[DFT (LDA)] NaLiPd3O4 (Imm2, no. 44) (remark: doubtful: it includes the strain energy of another functional's geometry): heat of formation = -1.15 eV atom⁻¹
[DFT-r2SCAN] MgCuAl (P-62m, no. 189): volume per atom = 16.1 Å³ per atom